Calculated properties

Task: estimate the r2SCAN result for the cesium rubidium calcium fluoride CsRbCaF4 (space group No. 107).
Answer: lowest zone-center optical phonon frequency (negative if imaginary) 51.10 1/cm, average ε∞ 2.134, direction-averaged n(0) 1.461 and optical anisotropy Δn (ne − no) 0.004

Q: What does r2SCAN give for intermetallic TaWCu2 (space group No. 6)?
A: The lowest zone-center optical phonon frequency (negative if imaginary) is 74.19 1/cm.

Q: What does HSE06 give for the chromium nitride Cr3N (space group No. 182)?
A: The lowest zone-center optical phonon frequency (negative if imaginary) is -101.0 1/cm.

Task: estimate the PBE0 result for MgCdGe2As4 (space group I-4) (-1% uniaxial strain along [100]).
Answer: lowest zone-center optical phonon frequency (negative if imaginary) 60.17 1/cm

Task: estimate the PET-OMat-S (machine-learned potential) result for Sn2AsS (space group No. 166) ([11-20] axis strained uniaxially by -3.6%).
Answer: lowest zone-center optical phonon frequency (negative if imaginary) -26.49 1/cm

Task: estimate the r2SCAN result for Ga2AlPSb2 (space group P3m1).
Answer: lowest zone-center optical phonon frequency (negative if imaginary) 47.48 1/cm

Q: What does LDA give for GeC2O4 (space group No. 15)?
A: The lowest zone-center optical phonon frequency (negative if imaginary) is 81.59 1/cm.

Q: What does PET-OMat-S+D3(BJ) (machine-learned potential) give for the iron oxide FeO4 (space group No. 121) (pressure: 6 GPa)?
A: The lowest zone-center optical phonon frequency (negative if imaginary) is 56.98 1/cm.

Task: estimate the r2SCAN result for the barium calcium cadmium selenide BaCaCdSe3 (space group No. 63).
Answer: lowest zone-center optical phonon frequency (negative if imaginary) 32.93 1/cm, average ε∞ 5.488 and direction-averaged n(0) 2.343

Task: estimate the r2SCAN result for Ga3Al2P3As2 (space group Imm2).
Answer: lowest zone-center optical phonon frequency (negative if imaginary) 69.45 1/cm

Task: estimate the HSE06 result for B2 rhodium aluminide (space group No. 221) ([110] axis strained uniaxially by +1%).
Answer: lowest zone-center optical phonon frequency (negative if imaginary) 271.5 1/cm

Q: What does r2SCAN give for NaHgSbSe4 (space group I-4)?
A: The lowest zone-center optical phonon frequency (negative if imaginary) is 23.89 1/cm, the average ε∞ is 5.602 and the direction-averaged n(0) is 2.367.